Simulation summary

At the LDA level, a neutral S-site vacancy (site 1 of 2) in trigonal TiMo3S2Te6 [P3m1] (36-atom cell) shows a density of states within about 0.4 eV of the Fermi energy of 0.453 states/eV per atom.

At the PET-OMAD-S (machine-learned potential) level, a Ba substitutional on Ca in orthorhombic Ca2SnO4 [Pbam] (1 in 8) shows a ΔE_sub of 1.7 eV.

At the HSE06+D3 level, monoclinic In2Al2Ga2Te5Se [Cm] shows an average nearest-neighbor distance around Ga (CN = 4) of 2.595 angstrom and an average nearest-neighbor distance around Al (CN = 4) of 2.655 angstrom.

According to HSE06, the (10-10) surface of RhPt2Ga2 [P-3m1] (10.7 Å film) (remark: doubtful: it includes the strain energy of another functional's geometry) has an E_surf of 2.0 J/m².

At the HSE06 level, gamma2-Mn5Al8 [R3m] shows a density of states within about 0.4 eV of the Fermi energy of 0.366 states/eV per atom, a spin polarisation of the electronic states near the Fermi level of -23.57 % and a highest spin magnetic moment among all atomic sites of 3.659 Bohr magnetons.

According to PET-OMat-S (machine-learned potential), a Ba substitutional on Sc in wolframite-type ScNbO4 [P2/c] (1 in 4) has a ΔE_sub of 4.8 eV.

At the r2SCAN level, tetragonal Li3Hg2In3S8 [P-4] shows a hole effective mass (harmonic mean over directions) of 0.577 mₑ, a Hill-averaged shear modulus GH of 16.59 GPa, a VRH Young's modulus of 44.23 GPa, an elastic constant C11 of 55.02 GPa, an elastic constant C12 of 35.87 GPa and an elastic constant C13 of 39.37 GPa.

At the PBEsol level, a Hf substitutional on Sb in famatinite (Cu3SbS4) (1 in 4) shows a density of states within about 0.4 eV of the Fermi energy of 0.386 states/eV per atom.

According to PBEsol, a Rh substitutional on Co (site 3 of 6) in hexagonal IrCo11 [P-6m2] (3.03% Rh) has an a of 2.517 angstrom, a c lattice constant of 23.96 angstrom, an average distance from the dopant site to its 12 nearest neighbors of 2.509 angstrom and a relative change in volume per atom of 0.944 %.

At the HSE06 level, a (100) slab of tetragonal InGa4P2As3 [I-4m2] (4.0 Å film) shows a calculated energy gap of 2.2 eV.

According to AM05, monoclinic NbVAu10 [C2/m] (remark: not the ground state; doubtful: it includes the strain energy of another functional's geometry) has a ΔE_mix vs. Cmmm NbAu5 and Cmmm VAu5 of 0.781 meV per atom.

At the PBEsol level, tetragonal Zr4GaB [P4/mcc] shows a volume of 18 Å3/atom.